When TaMn (space group Pm-3m) is calculated with DFT (r2SCAN), the mass density is 13.87 g/cc, the cohesive energy of the solid is 5.72 eV/atom and the total DOS at the Fermi energy is 0.216 per eV per atom.
When Fe2PdS4 (space group Pmn21) is calculated with r2SCAN+rVV10, the mass density is 6.02 g/cc, the energy relative to competing phases is 82 meV per atom, the cohesive energy of the solid is 4.25 eV/atom and the total DOS at the Fermi energy is 0.20 per eV per atom.
When CaZr5C3 (space group P3m1) is calculated with DFT (r2SCAN), the mass density is 5.36 g/cc, the energy relative to competing phases is 87 meV per atom, the cohesive energy of the solid is 6.58 eV/atom and the total DOS at the Fermi energy is 0.40 per eV per atom.
We ran DFT (r2SCAN) on Ti2Co3RhIn2 (space group P4/nmm) and found that its mass density is 8.72 g/cc, its energy relative to competing phases is 4 meV per atom, its cohesive energy of the solid is 4.62 eV/atom and its total DOS at the Fermi energy is 0.29 per eV per atom.
We ran r2SCAN+U on SrLuCuFeO5 (space group P4mm) and found that its mass density is 6.96 g/cc and its energy relative to competing phases is 28 meV per atom.
We ran DFT (r2SCAN) on LiPaUO6 (space group C2/m) and found that its mass density is 8.69 g/cc and its cohesive energy of the solid is 6.71 eV/atom.
When AuGa3O6 (space group P21/m) is calculated with DFT (r2SCAN), the mass density is 6.86 g/cc, the energy relative to competing phases is 123 meV per atom and the cohesive energy of the solid is 4.38 eV/atom.
We ran DFT (r2SCAN) on La2Fe3Si4 (space group Cmcm) (spin-unpolarized) and found that its mass density is 6.04 g/cc, its cohesive energy of the solid is 4.97 eV/atom and its total DOS at the Fermi energy is 0.539 per eV per atom.
When TiP3N6 (space group P21/c) is calculated with r2SCAN+rVV10, the mass density is 3.55 g/cc, the energy relative to competing phases is 20 meV per atom and the cohesive energy of the solid is 5.22 eV/atom.
When Fe4C (space group P6122) is calculated with DFT (r2SCAN), the mass density is 7.36 g/cc, the energy relative to competing phases is 153 meV per atom, the cohesive energy of the solid is 5.10 eV/atom and the total DOS at the Fermi energy is 0.66 per eV per atom.
When ZrSiSe4 (space group C2/m) is calculated with r2SCAN+rVV10, the mass density is 4.59 g/cc, the energy relative to competing phases is 58 meV per atom and the cohesive energy of the solid is 4.58 eV/atom.
We ran r2SCAN+rVV10 on Er(OH)Se (space group Pnnm) and found that its mass density is 7.00 g/cc and its energy relative to competing phases is -8 meV per atom.